First-principles data

## amorphous HfO2 with 6.7 OH/nm², reaction O-H* + Hf(NMe2)4 → O-Hf(NMe2)3* + HNMe2 (Hf(NMe2)4 = tetrakis(dimethylamido)hafnium) at a full inhibitor layer of octylphosphonic acid (bound by OctPO3H2 + OH* → PC8H17O3* + H* + H2O; 5.0 per nm²), less one molecule per cell,, 1.19 nm² cell, gas at 10 Pa
transition-state theory on optB88-vdW//r2SCAN+rVV10 results
remark: not checked against measurements; from a constrained structure, not a true saddle; one patch of a glass that a learned potential made; the reference layer relaxed to a lower form; with estimated vibrations
log10 of the rate constant from the adsorbed state in s⁻¹ at 250 °C: -45.4